{"compound": "Br6CuZr", "space_group": "#5", "system": "neutral Br vacancy (V(Br)) (next to 1 Cu), 32-atom cell, from the pure elements", "method": "BEEF-vdW", "remark": "doubtful: it includes the strain energy of another functional's geometry", "formation energy [eV]": 0.76}
{"compound": "Ba2Pd4Sb3Sc", "space_group": "#115", "system": "neutral Pd vacancy (V(Pd)) (site 2 of 3), 30-atom cell, from the pure elements", "method": "PBEsol", "formation energy [eV]": 1.08}
{"compound": "AgF6Pt", "space_group": "#163", "system": "neutral Ag vacancy (V(Ag)), 48-atom cell, from the pure elements", "method": "PBEsol", "formation energy [eV]": 2.07}
{"compound": "Pt2Sc3Sn3", "space_group": "#157", "system": "neutral Sc on the Sn site (Sc(Sn)), 24-atom cell, from the pure elements", "method": "HSE06", "remark": "doubtful: it includes the strain energy of another functional's geometry", "formation energy [eV]": -0.35}
{"compound": "NbP6Ta4W", "space_group": "#44", "system": "neutral Nb on the Ta site (Nb(Ta)) (site 2 of 4), 36-atom cell, from the pure elements", "method": "PBEsol", "formation energy [eV]": -0.17}
{"compound": "BaAuAl2Ge", "space_group": "I4mm", "system": "neutral Ba vacancy, 25-atom cell, from the pure elements", "method": "PBEsol", "formation energy [eV]": 3.36}
{"compound": "CO5Sc5", "space_group": "#12", "system": "neutral Sc self-interstitial (Sc(i)), 33-atom cell, from the pure elements", "method": "HSE06", "remark": "doubtful: it includes the strain energy of another functional's geometry", "formation energy [eV]": -0.09}
{"compound": "GaAl6Sb7", "space_group": "R3m", "system": "neutral Ga-on-Sb antisite (site 2 of 7), 42-atom cell, from the pure elements", "method": "r2SCAN", "remark": "doubtful", "formation energy [eV]": 2.21}
{"compound": "BN4Zr5", "space_group": "#87", "system": "neutral N vacancy (V(N)), 30-atom cell, from the pure elements", "method": "HSE06", "remark": "doubtful: it includes the strain energy of another functional's geometry", "formation energy [eV]": 3.25}
{"compound": "CoMgRuV", "space_group": "#216", "system": "neutral Mg on the Co site (Mg(Co)), 32-atom cell, from the pure elements", "method": "MACE-MPA-0 (machine-learned potential)", "formation energy [eV]": 0.90}
{"compound": "AuOSc3", "space_group": "#140", "system": "neutral Au vacancy (V(Au)), 30-atom cell, from the pure elements", "method": "OFR2", "remark": "doubtful: it includes the strain energy of another functional's geometry", "formation energy [eV]": 4.18}
{"compound": "PSSc4Se2", "space_group": "#10", "system": "neutral Se on the S site (Se(S)), 32-atom cell, from the pure elements", "method": "rMS-RPBEl", "remark": "doubtful: it includes the strain energy of another functional's geometry", "formation energy [eV]": 0.64}
{"compound": "Ir3PtSi4Zr2", "space_group": "#115", "system": "neutral Zr on the Ir site (Zr(Ir)) (4-fold site), 40-atom cell, from the pure elements", "method": "PET-OMat-S (machine-learned potential)", "formation energy [eV]": 1.51}
{"compound": "CaLa2O4", "space_group": "#227", "system": "neutral La vacancy (V(La)), 28-atom cell, from the pure elements", "method": "HSE06", "remark": "doubtful: it includes the strain energy of another functional's geometry", "formation energy [eV]": 13.21}
{"compound": "In5AlAs6", "space_group": "Pm", "system": "neutral In vacancy (site 4 of 5), 24-atom cell, from the pure elements", "method": "r2SCAN+SOC", "remark": "doubtful: it includes the strain energy of another functional's geometry", "formation energy [eV]": 3.81}
{"compound": "GaMg2MnN4", "space_group": "#31", "system": "neutral N vacancy (V(N)) (site 3 of 3), 32-atom cell, from the pure elements", "method": "r2SCAN+rVV10", "formation energy [eV]": 2.18}
{"compound": "Au6Pd", "space_group": "#123", "system": "neutral Pd self-interstitial (Pd(i)), 28-atom cell, Au-rich", "method": "r2SCAN+D3(BJ)-ATM", "formation energy [eV]": -0.74}
{"compound": "LaMgNO", "space_group": "#26", "system": "neutral N vacancy (V(N)), 32-atom cell, from the pure elements", "method": "PBEsol", "formation energy [eV]": 2.53}
{"compound": "UFe2B6", "space_group": "Immm", "system": "neutral Fe vacancy, 27-atom cell, from the pure elements", "method": "LDA", "remark": "doubtful: it includes the strain energy of another functional's geometry", "formation energy [eV]": 2.75}
{"compound": "AlAuS2", "space_group": "#166", "system": "neutral Ar interstitial (Ar(i)), 64-atom cell, from the pure elements", "method": "WC", "remark": "doubtful: it includes the strain energy of another functional's geometry", "formation energy [eV]": 2.21}
{"compound": "Mo10PSi5", "space_group": "#5", "system": "neutral Mo vacancy (V(Mo)) (6-fold site), 32-atom cell, from the pure elements", "method": "LDA", "remark": "doubtful: it includes the strain energy of another functional's geometry", "formation energy [eV]": 1.49}
{"compound": "CdMg3S2Se2", "space_group": "#35", "system": "neutral Se vacancy (V(Se)), 32-atom cell, from the pure elements", "method": "mBEEF", "formation energy [eV]": 3.73}
{"compound": "MgPt3", "space_group": "#65", "system": "neutral Mg on the Pt site (Mg(Pt)) (next to 4 Mg and 8 Pt), 32-atom cell, Pt-rich", "method": "MACE-MPA-0 (machine-learned potential)", "formation energy [eV]": 1.72}
{"compound": "Ru2GeSi", "space_group": "Fm-3m", "system": "neutral Si vacancy, 32-atom cell, from the pure elements", "method": "MACE-MPA-0 (machine-learned potential)", "formation energy [eV]": 1.37}